We ran BLYP on Ge at the Bi position (Ge_Bi) in BiTaNa2O6 (#146) (1 of 4 replaced) (remark: doubtful) and found that its M_tot per cell is 0.333 μB and its largest local spin magnetic moment μ_spin is 0.033 μB.
We ran HSE06+D3(BJ) on Nb4Te3SeS4 (Pm) (remark: doubtful: it includes the strain energy of another functional's geometry) and found that its alloy formation enthalpy from the R3m parent compounds NbSeS and NbTeS is -6.890 meV/atom.
We ran r2SCAN+SOC on CuSr(11-20) surface (#166) (film thickness 8.5 Å) (remark: doubtful: it includes the strain energy of another functional's geometry) and found that its surface formation energy is 0.65 J m-2.
When La5YNi4Au4 (P-1) is calculated with r2SCAN, the calculated VBM–CBM gap is 0.00 eV.
We ran HSE06 on a neutral Hf vacancy in Hf2Cr3Ir (P63/mmc) (36-atom cell) and found that its near-Fermi-level density of states (DOS, window half-width ≈ 0.4 eV) is 0.659 states/eV per atom.
We ran PBEsol on P substituting for Te in rock-salt GaTe (Fm-3m) (1 in 16) and found that its unit-cell parameter a is 5.763 Å, its average of the 6 shortest interatomic distances from the doping site is 2.618 Å and its relative variation of the volume per atom is -2.222 %.
When SnMg4Se3Te2 (#8) is calculated with HSE03, the strong-absorption onset (α = 10 μm⁻¹) is 2.187 eV, the R(589 nm) is 35.64 %, the n(589 nm) is 3.940, the k at 589 nm is 0.289, the n(193 nm) is 1.948 and the k at 193 nm is 2.170.
We ran rev-vdW-DF2 on a two-dimensional crystal of 2H-cadmium diiodide (4-layer slab) and found that its cleavage energy is 0.22 J m-2.
We ran GLLB-SC on Pb2SrSe3 (#71) (remark: doubtful) and found that its electron band mass is 0.24 m₀.
We ran r2SCAN on the (110) surface of WPd2Ag (P4/mmm) (7.9 Å film) and found that its vacuum work function is 4.47 eV.
We ran HSE06 on the (001) surface of SrIrSi (P213) (12.9 Å film) and found that its near-Fermi-level density of states (DOS, window half-width ≈ 0.2 eV) is 0.387 states/eV per atom.
When Zn substituting for Na (site 1 of 2) in Na2Te2O7 (Imma) (1 in 8) is calculated with r2SCAN+D3(BJ), the ΔE_sub is 1.64 eV.
We ran HSE06 on Bi at the Zr position (Bi_Zr) (site 1 of 3) in Al2MoZr3N2 (#156) (1 of 12 replaced) and found that its near-Fermi-level density of states (DOS, window half-width ≈ 0.4 eV) is 0.316 states/eV per atom.
We ran r2SCAN+D4 on a neutral Se vacancy (site 3 of 4) in CdHg4SSe4 (Imm2) (30-atom cell) and found that its calculated largest E_g near the Fermi energy is 0.783 eV and its calculated energy separation between the highest filled and lowest empty states is 0.783 eV.
When Ir6Mo5Ta (#25) is calculated with MACE-MPA-0 (machine-learned potential), the shear modulus (VRH average) is 156.0 GPa, the VRH Young's modulus is 401.6 GPa, the highest phonon frequency at q = 0 for the cell used in the calculation is 197.1 1/cm, the alloy formation enthalpy from the Pmma parent compounds MoIr and TaIr is 8.942 meV/atom, the Poisson's ratio (Hill) is 0.287 and the longitudinal wave velocity of the polycrystalline aggregate is 5.621 km s⁻¹.
We ran HSE06 on zinc metasilicate(010) surface (#30) (film thickness 10.8 Å) and found that its calculated E_g (direct) is 4.632 eV.
When Ni6SbTe2(100) surface (#107) (film thickness 7.5 Å) is calculated with PBEsol, the vacuum work function is 4.59 eV.
We ran PBEsol on NiCoAs(010) surface (#62) (film thickness 5.2 Å) and found that its calculated VBM–CBM gap is 0.00 eV.
When Rh substituting for Ni in MoNiAl10 (R-3) (1 in 4) is calculated with BEEF-vdW (remark: doubtful: it includes the strain energy of another functional's geometry), the ΔE_sub is -1.39 eV.
When Pb at the Si position (Pb_Si) in Cu4Nb5Si4 (#87) (1 of 12 replaced) is calculated with vdW-DF-C09 (remark: doubtful: it includes the strain energy of another functional's geometry), the ΔE_sub is 3.51 eV.
We ran PBEsol on RuNb2 (#139) and found that its Debye temperature from elastic wave velocities is 329.9 K.
We ran PBEsol on a (100) slab of PdSc3O (about 9 Å thick, orientation given in the ordered crystal's axes, with indium in place of the outermost scandium) and found that its vacuum work function is 3.92 eV.
We ran BEEF-vdW on gadolinium orthotantalate (#13) and found that its largest local spin magnetic moment μ_spin is 6.760 μB.
We ran LDA on FeZr6Si2 (#157) and found that its near-Fermi-level density of states (DOS, window half-width ≈ 0.4 eV) is 1.047 states/eV per atom.
When MnV3Zr2 (#166) is calculated with r2SCAN, the unit-cell parameter a is 5.301 Å and the length of lattice vector c is 11.72 Å.
We ran r2SCAN-L on Hf3Zr6N (Cmc21) and found that its near-Fermi-level density of states (DOS, window half-width ≈ 0.4 eV) is 0.806 states/eV per atom.
We ran DSH on AlB4N5 (#82) and found that its calculated largest E_g near the Fermi energy is 6.009 eV and its calculated energy separation between the highest filled and lowest empty states is 6.009 eV.
We ran PBEsol on Ni2Se3(10-11) surface (#167) (film thickness 10.0 Å) and found that its near-Fermi-level density of states (DOS, window half-width ≈ 0.2 eV) is 0.625 states/eV per atom.
We ran r2SCAN on a (110) slab of VNb4C5 (~9 Å thick ({321} of the parent cubic lattice), outermost Nb replaced by Ta) and found that its near-Fermi-level density of states (DOS, window half-width ≈ 0.2 eV) is 0.451 states/eV per atom.
When CrMoNb2N4 (#6) is calculated with r2SCAN, the near-Fermi-level density of states (DOS, window half-width ≈ 0.4 eV) is 0.280 states/eV per atom and the largest local spin magnetic moment μ_spin is 2.387 μB.
We ran N12-SX on the (100) surface of Cs2TeCl4Br2 (I4/mmm) (11.3 Å film) and found that its calculated VBM–CBM gap is 3.26 eV.
When Sn2Sr4SbP3 (#8) is calculated with HSE06, the ρ_calc is 4.547 g/cm3, the ⟨d_NN⟩ is 2.818 Å, the unit-cell parameter a is 20.75 Å, the lattice parameter b is 4.137 Å, the length of lattice vector c is 6.831 Å and the conventional unit cell angle β is 89.95 degrees.